Computed values

Q: What does r2SCAN+rVV10 give for a zero-bias junction of FE Hf0.5Zr0.5O2(001) (Pca2_1) with O-terminated IrO2(100) on both sides (8 cation planes thick, ordered alloy, rutile IrO2 strained to fit the film, abrupt single-domain model, polarization counted from cubic fluorite, with 1/2 O removed for each outermost cation at its top interface, polarized away from the top interface, at the interface that the polarization points away from) (remark: not checked against measurements; the film reconstructed here)?
A: The areal density of contacts between oxygen in the film and iridium in the electrode is 5.0 per nm², the shortest O(film)–Ir(electrode) distance is 1.97 Å, the average O–Ir contact length (O in the film, Ir in the electrode) is 2.02 Å, the areal density of contacts between zirconium in the film and oxygen in the electrode is 6.3 per nm², the shortest Zr(film)–O(electrode) distance is 2.05 Å and the average Zr–O contact length (Zr in the film, O in the electrode) is 2.31 Å.

Q: What does r2SCAN+rVV10 give for a slab of Pca2_1 Hf0.5Zr0.5O2(111) in contact on both sides with the (111) surface of short-circuited iridium electrodes (6 cation planes thick, ordered alloy, fcc Ir strained to fit the film, abrupt single-domain model, polarization counted from cubic fluorite, with 1 O added for each outermost cation at its top interface, polarized toward the top interface, at the interface that the polarization points toward) (remark: not checked against measurements)?
A: The areal density of contacts between oxygen in the film and iridium in the electrode is 15.5 per nm², the shortest O(film)–Ir(electrode) distance is 1.83 Å, the average O–Ir contact length (O in the film, Ir in the electrode) is 1.96 Å, the areal density of contacts between hafnium in the film and iridium in the electrode is 8.8 per nm², the shortest Hf(film)–Ir(electrode) distance is 3.52 Å and the average Hf–Ir contact length (Hf in the film, Ir in the electrode) is 3.66 Å.